Calculated properties

Task: estimate the HSE06 + spin-orbit coupling result for free holes in tetragonal scheelite lutetium orthoniobate.
Answer: highest power factor over relaxation time (300 K) 25 ×10¹⁰ W/(m K² s), highest power factor over relaxation time (600 K) 45 ×10¹⁰ W/(m K² s) and highest power factor over relaxation time (900 K) 49 ×10¹⁰ W/(m K² s)

Q: What does HSE06 + spin-orbit coupling give for free holes in 2H-silver gallate?
A: The highest power factor over relaxation time (300 K) is 48 ×10¹⁰ W/(m K² s), the highest power factor over relaxation time (600 K) is 89 ×10¹⁰ W/(m K² s) and the highest power factor over relaxation time (900 K) is 110 ×10¹⁰ W/(m K² s).

Q: What does r²SCAN + spin-orbit coupling give for mobile electrons in rhombohedral DyNaSe₂ [R3̄m]?
A: The highest power factor over relaxation time (300 K) is 12 ×10¹⁰ W/(m K² s), the highest power factor over relaxation time (600 K) is 34 ×10¹⁰ W/(m K² s) and the highest power factor over relaxation time (900 K) is 62 ×10¹⁰ W/(m K² s).

Q: What does r²SCAN + spin-orbit coupling give for holes in chalcopyrite LiInTe2 [I-42d]?
A: The highest power factor over relaxation time (300 K) is 6.8 ×10¹⁰ W/(m K² s), the highest power factor over relaxation time (600 K) is 20 ×10¹⁰ W/(m K² s) and the highest power factor over relaxation time (900 K) is 35 ×10¹⁰ W/(m K² s).

Q: What does HSE06 + spin-orbit coupling give for free holes in monoclinic AlCdCuTe₃ [Cm]?
A: The highest power factor over relaxation time (with a coefficient of at least 100 microvolt per K, 300 K) is 4.7 ×10¹⁰ W/(m K² s).

Task: estimate the r²SCAN + spin-orbit coupling result for mobile electrons in hexagonal Tl₂Ba [P6₃/mmc] (remark: The undoped crystal's own electrons and holes change the coefficient by 10 μV/K or more up to 10²⁰ per cm³ at 300 K, up to 10²¹ at 600 K and up to 10²¹ at 900 K, and the second set's often at heavier doping and lower temperature too. Those values hang on the overlap, and on giving electrons and holes the same relaxation time. r2SCAN can close a real gap. HSE06 gives these bands no gap).
Answer: highest power factor over relaxation time (300 K) 23 ×10¹⁰ W/(m K² s), highest power factor over relaxation time (600 K) 46 ×10¹⁰ W/(m K² s) and highest power factor over relaxation time (900 K) 54 ×10¹⁰ W/(m K² s)

Q: What does r²SCAN + spin-orbit coupling give for mobile electrons in triclinic AlGaMgTe₃Se [P1]?
A: The highest power factor over relaxation time (with a coefficient of at least 100 microvolt per K, 300 K) is 2.8 ×10¹⁰ W/(m K² s) and the highest power factor over relaxation time (with a coefficient of at least 100 microvolt per K, 600 K) is 13 ×10¹⁰ W/(m K² s).

Task: estimate the HSE06 + spin-orbit coupling result for free holes in monoclinic SnYF₇ [P2₁/c] (remark: The holes are so heavy that they may hop rather than move in bands, which the calculation assumes).
Answer: highest power factor over relaxation time (300 K) 2.6 ×10¹⁰ W/(m K² s), highest power factor over relaxation time (600 K) 2.4 ×10¹⁰ W/(m K² s) and highest power factor over relaxation time (900 K) 2.7 ×10¹⁰ W/(m K² s)

Q: What does HSE06 + spin-orbit coupling give for electrons in Ca3TeO6 [P21/c]?
A: The highest power factor over relaxation time (with a coefficient of at least 100 microvolt per K, 300 K) is 3.1 ×10¹⁰ W/(m K² s) and the highest power factor over relaxation time (with a coefficient of at least 100 microvolt per K, 600 K) is 11 ×10¹⁰ W/(m K² s).

Task: estimate the HSE06 + spin-orbit coupling result for mobile electrons in tetragonal Al₂Te₅ [I4/m].
Answer: highest power factor over relaxation time (300 K) 15 ×10¹⁰ W/(m K² s), highest power factor over relaxation time (600 K) 40 ×10¹⁰ W/(m K² s) and highest power factor over relaxation time (900 K) 60 ×10¹⁰ W/(m K² s)

Task: estimate the r²SCAN + spin-orbit coupling result for mobile electrons in tetragonal ZnMg₁₅O₁₆ [P4/mmm].
Answer: highest power factor over relaxation time (300 K) 2.5 ×10¹⁰ W/(m K² s), highest power factor over relaxation time (600 K) 7.0 ×10¹⁰ W/(m K² s) and highest power factor over relaxation time (900 K) 12 ×10¹⁰ W/(m K² s)

Task: estimate the HSE06 + spin-orbit coupling result for mobile electrons in rhombohedral Ba₄Se₃S [R3̄m].
Answer: highest power factor over relaxation time (300 K) 10 ×10¹⁰ W/(m K² s), highest power factor over relaxation time (600 K) 28 ×10¹⁰ W/(m K² s) and highest power factor over relaxation time (900 K) 46 ×10¹⁰ W/(m K² s)

Task: estimate the r²SCAN + spin-orbit coupling result for mobile electrons in rhombohedral SnHfO₃ [R3̄].
Answer: highest power factor over relaxation time (300 K) 25 ×10¹⁰ W/(m K² s), highest power factor over relaxation time (600 K) 43 ×10¹⁰ W/(m K² s) and highest power factor over relaxation time (900 K) 56 ×10¹⁰ W/(m K² s)

Task: estimate the HSE06 + spin-orbit coupling result for mobile electrons in double perovskite NbInCa₂O₆.
Answer: highest power factor over relaxation time (300 K) 8.5 ×10¹⁰ W/(m K² s), highest power factor over relaxation time (600 K) 21 ×10¹⁰ W/(m K² s) and highest power factor over relaxation time (900 K) 28 ×10¹⁰ W/(m K² s)

Q: What does r²SCAN + spin-orbit coupling give for holes in Hf3O3N2 [Cm]?
A: The highest power factor over relaxation time (300 K) is 18 ×10¹⁰ W/(m K² s), the highest power factor over relaxation time (600 K) is 33 ×10¹⁰ W/(m K² s) and the highest power factor over relaxation time (900 K) is 42 ×10¹⁰ W/(m K² s).

Task: estimate the HSE06 + spin-orbit coupling result for holes in CdZn3Se4 [Amm2].
Answer: highest power factor over relaxation time (with a coefficient of at least 100 microvolt per K, 300 K) 6.5 ×10¹⁰ W/(m K² s)